Compound, Space group, Theory, Result
MnSbTe3, Pnma, r2SCAN+rVV10, spontaneous magnetization 0.32 T; spin polarization at the Fermi level 100 %
monoclinic MgAu2F8, "C2/m, #12", r2SCAN+rVV10, Bader volume averaged over Mg sites 4.7 Å3; Bader volume averaged over Au sites 16.1 Å3; Bader volume averaged over F sites 13.8 Å3
Cr3Al, Immm, r²SCAN, number of electrons in occupied 3d states per Cr atom 5.1; occupied Cr 3d band center relative to the valence band maximum -2.41 eV; number of electrons in occupied 3p states per Al atom 2.5; occupied Al 3p band center relative to the valence band maximum -3.44 eV
tetragonal Pd6CuAl, "P4/mmm, #123", r²SCAN, interband imaginary permittivity ε″ at 3 eV 9.7; interband imaginary permittivity ε″ at 5 eV 6.3
rhombohedral La2Ni6B, "R-3m, #166", r²SCAN, average volume per atom 14.1 Å³/atom
orthorhombic Ba2SrBi2, "Cmc21, #36", r2SCAN+rVV10, average volume per atom 45.2 Å³/atom
C20H15NS, P21, r2SCAN+rVV10, CBM effective mass 6.30 m_e
monoclinic Pd2Pt4Au, "C2/m, #12", r²SCAN, bare plasma frequency ω_pl 4.80 eV; rms band velocity at the Fermi level 2.99 ×10⁵ m/s; bulk resistivity × electron mean free path 8.11 ×10⁻¹⁶ Ω m²; plasma frequency along the direction where it is lowest 4.20 eV; maximum plasma frequency 5.21 eV; ρλ product along the best axis 7.22 ×10⁻¹⁶ Ω m²
CuCo2(AsO4)2, P-1, r2SCAN+U, number of electrons in occupied 4p states per As atom 1.2; occupied As 4p band center relative to the valence band maximum -5.56 eV; number of electrons in occupied 2p states per O atom 5.1; occupied O 2p band center relative to the valence band maximum -3.38 eV
triclinic Ca2Cu(Te2O4F2)(TeO3)2, "P-1, #2", r2SCAN+U, critical temperature for antiferromagnetic order 0.96 K; magnetic transition temperature from mean-field theory (MFT) 7.4 K; Weiss constant θ -7.4 K; total magnon bandwidth W_mag 3.8 meV; speed of the fastest magnons 3.1 km s⁻¹
orthorhombic SrPdZn2Si, "Imm2, #44", r²SCAN, NN Pd–Si separation 2.45 Å; NN Zn–Si separation 2.47 Å; NN Sr–Pd separation 3.24 Å
tetragonal BaPdZnIn2, "P4/nmm, #129", r²SCAN, NN Pd–In separation 2.73 Å; NN Zn–In separation 2.80 Å; NN Ba–In separation 3.59 Å
monoclinic Ag2FeNpO6, "C2/m, #12", r2SCAN+U, electric field gradient V_zz at Ag -3.81 ×10²¹ V/m²; EFG asymmetry parameter η at the Ag site 0.34; electric field gradient V_zz at Fe 0.48 ×10²¹ V/m²; EFG asymmetry parameter η at the Fe site 0.66
trigonal Y2Mg3Pd4, "P-3m1, #164", r²SCAN, number of electrons in occupied 4d states per Y atom 2.2; occupied Y 4d band center relative to the Fermi level -2.50 eV; number of electrons in occupied 4d states per Pd atom 9.4; occupied Pd 4d band center relative to the Fermi level -3.28 eV
tetragonal AlAs, "P42/mnm, #136", r²SCAN, m_h* (ab plane) 0.37 m_e; hole effective mass along [001] 1.4 m_e
monoclinic AgCoSe2, "C2/m, #12", r²SCAN, reflectance dip wavelength 450 nm; reflectivity at the bottom of the spectral dip 36 %